Calculated properties

- low-cristobalite SiO2(101) with 4.9 single silanol groups per square nanometre, reaction O-SiH2I* + NH3 → O-SiH2(NH2)* + HI (co-reactant's ligand exchange; following O-H* + SiH2I2 → O-SiH2I* + HI; the grafted Si is bonded to one O of the surface), 1.63 nm² supercell: HSE06-D3(BJ)//r2SCAN+rVV10 (remark: r2SCAN+rVV10 missed its lab check on barriers; a lower path may exist; the saddle covers only part of the step) activation barrier from the adsorbed state 0.59 eV, apparent activation energy (TS relative to the separated reactants) -0.11 eV, reverse barrier relative to an intermediate state 0.54 eV, effective energy barrier including the desorption step (largest climb from any state to any later state) 0.83 eV
- dimerized Si(100)-(2×1) with one terminal Si-F bond per dimer atom, etch step (*Si)2SnF2 + HF(g) → (*Si)SnF3 + *SiH (HF breaking the Sn-Si back bond; once the site has reacted with 1 F2; Sn in place of the reacting Si atom), cell area 1.18 nm²: RPBE//r2SCAN+rVV10 (remark: r2SCAN+rVV10 missed its lab check on barriers) energy barrier from the adsorbed reactants to the transition state 1.49 eV, E(TS) − E(separated reactants) 1.50 eV, energy barrier for the reverse reaction 1.28 eV